Na3Nb2Se6 [P-31m, trigonal], bands: r2scan, kelvin: 600 by r2SCAN+DMFT on the frontier bands at 600 K, paramagnetic => PM-phase bandgap E_g with the frontier bands treated in DMFT 0.0 eV, mass enhancement factor from dynamical mean-field theory applied to the frontier bands 1.4, electronic specific heat coefficient per formula unit (frontier-band DMFT) 25.6 mJ/(mol K²), single-axis long-lived local moment of the paramagnetic phase with the frontier bands treated in DMFT 0.4 μ_B
Ni2AlO4 [Fd-3m], bands: r2scan, kelvin: 600 by r2SCAN+DMFT on the frontier bands at 600 K, paramagnetic => PM-phase bandgap E_g with the frontier bands treated in DMFT 0.0 eV
Na2NbSe3 [P63/mcm, hexagonal], u: 2.4, j: 0.28, bands: r2scan, kelvin: 600 by r2SCAN+DMFT on the frontier bands at 600 K with U = 2.4 eV and J = 0.28 eV, paramagnetic => PM-phase bandgap E_g with the frontier bands treated in DMFT 0.0 eV, single-axis long-lived local moment of the paramagnetic phase with the frontier bands treated in DMFT 0.9 μ_B